Computed values

When Sc2PtSn (P4/mmm) is calculated with PET-OMAD-S (machine-learned potential), the frequency of the lowest Γ-point optical mode (negative values denote imaginary frequencies) is 70.35 cm⁻¹. When BaPtTe (P63/mmc) is calculated with SevenNet-l3i5 (machine-learned potential), the frequency of the lowest Γ-point optical mode (negative values denote imaginary frequencies) is 33.88 cm⁻¹. We ran PET-OMat-S+D3(BJ) (machine-learned potential) on Ti2Sn3S4Se6 (Cm) and found that its frequency of the lowest Γ-point optical mode (negative values denote imaginary frequencies) is 32.79 cm⁻¹. We ran MACE-MPA-0 (machine-learned potential) on Mg2FeGa3 (P6_3/mmc) and found that its frequency of the lowest Γ-point optical mode (negative values denote imaginary frequencies) is 42.72 cm⁻¹. We ran rVV10 on Hf2VS4Te2 (C2/m) and found that its frequency of the lowest Γ-point optical mode (negative values denote imaginary frequencies) is 46.66 cm⁻¹. We ran r2SCAN on FeRhNi2 (I4/mmm) and found that its frequency of the lowest Γ-point optical mode (negative values denote imaginary frequencies) is 177.4 cm⁻¹. When LaYInGa (P4mm) is calculated with PBEsol, the frequency of the lowest Γ-point optical mode (negative values denote imaginary frequencies) is 81.64 cm⁻¹. When SrZrPI (R3m) is calculated with PET-OMat-S (machine-learned potential), the frequency of the lowest Γ-point optical mode (negative values denote imaginary frequencies) is 68.76 cm⁻¹. We ran PBEsol on Ga5P2Sb3 (R3m) and found that its frequency of the lowest Γ-point optical mode (negative values denote imaginary frequencies) is 35.09 cm⁻¹. We ran PBEsol on Ti2MoGe2Si4 (C222) and found that its frequency of the lowest Γ-point optical mode (negative values denote imaginary frequencies) is 126.0 cm⁻¹. When TiCoGe2 (P4/nmm) is calculated with PBEsol, the frequency of the lowest Γ-point optical mode (negative values denote imaginary frequencies) is 92.06 cm⁻¹. When Pt2Ag3 (R-3m) is calculated with PBEsol, the frequency of the lowest Γ-point optical mode (negative values denote imaginary frequencies) is 36.88 cm⁻¹. When HfCo2P2 (P-3m1) is calculated with PBEsol, the frequency of the lowest Γ-point optical mode (negative values denote imaginary frequencies) is 148.4 cm⁻¹. We ran MACE-MPA-0 (machine-learned potential) on Ag3CuAl3 (I4mm) (remark: doubtful: it relaxed to a cell whose proportions differ from the given one's by over 8%) and found that its frequency of the lowest Γ-point optical mode (negative values denote imaginary frequencies) is 34.95 cm⁻¹. When Mg2VI6 (P-31m) is calculated with rVV10, the frequency of the lowest Γ-point optical mode (negative values denote imaginary frequencies) is 57.13 cm⁻¹. We ran PBEsol on Zr3Nb2N5 (C2/m) and found that its frequency of the lowest Γ-point optical mode (negative values denote imaginary frequencies) is 132.5 cm⁻¹. We ran PBEsol on GaAl3N2P2 (P3m1) and found that its frequency of the lowest Γ-point optical mode (negative values denote imaginary frequencies) is 73.24 cm⁻¹. We ran PBEsol on MnFe4Ni (Amm2) and found that its frequency of the lowest Γ-point optical mode (negative values denote imaginary frequencies) is 120.9 cm⁻¹. We ran PBEsol on ordered Mg0.25Zn0.75Rh (R-3m) and found that its frequency of the lowest Γ-point optical mode (negative values denote imaginary frequencies) is 104.2 cm⁻¹. When Y4Au3Zn (P4/mmm) is calculated with PBEsol, the frequency of the lowest Γ-point optical mode (negative values denote imaginary frequencies) is 42.77 cm⁻¹. When BaInTaO5 (C2/c) is calculated with PBEsol, the frequency of the lowest Γ-point optical mode (negative values denote imaginary frequencies) is 57.18 cm⁻¹. We ran PBEsol on Mg4Ga2N (I4_1/amd) and found that its frequency of the lowest Γ-point optical mode (negative values denote imaginary frequencies) is 82.44 cm⁻¹. When TiPdNiSn (F-43m) is calculated with PBEsol, the frequency of the lowest Γ-point optical mode (negative values denote imaginary frequencies) is 88.01 cm⁻¹. When CsSnFBr2 (P2_1/m) is calculated with PBEsol, the frequency of the lowest Γ-point optical mode (negative values denote imaginary frequencies) is 31.86 cm⁻¹.